First-principles data

* ZrCoBe [#194]: r2SCAN+rVV10 shear modulus 45 GPa, Young's modulus 120 GPa
* Sr2LaGe3O9 [#164]: r2SCAN+rVV10 shear modulus 115 GPa, Young's modulus 286 GPa
* V3AlC2 [#194]: r2SCAN meta-GGA shear modulus 163 GPa, Young's modulus 389 GPa
* NbCoGe [#216]: r2SCAN meta-GGA shear modulus 108 GPa, Young's modulus 274 GPa
* InTaS3 [Pnma]: r2SCAN+rVV10 shear modulus 21 GPa, Young's modulus 51 GPa
* Li3Pd2Be13 [#187]: DFT (PBEsol) shear modulus 82 GPa, Young's modulus 195 GPa
* B-Ta2O5 [C2/c]: r2SCAN meta-GGA shear modulus 78 GPa, Young's modulus 197 GPa [experiment: Ta2O5 (phase not stated): shear modulus = 58 GPa (effective C44 of textured sputtered film, surface acoustic waves), Young's modulus = 140 GPa (deposited film)]
* Mn2CoNi4Cu [#139]: r2SCAN meta-GGA shear modulus 79 GPa, Young's modulus 206 GPa
* NiPtO2 [#53]: r2SCAN+U shear modulus 49 GPa, Young's modulus 134 GPa
* Ag3Au2In [#47]: r2SCAN meta-GGA shear modulus 22 GPa, Young's modulus 61 GPa
* Li4ON2 [#44]: r2SCAN meta-GGA shear modulus 29 GPa, Young's modulus 72 GPa
* Ge2SbAsSe2 [#156]: r2SCAN+rVV10 shear modulus 24 GPa, Young's modulus 60 GPa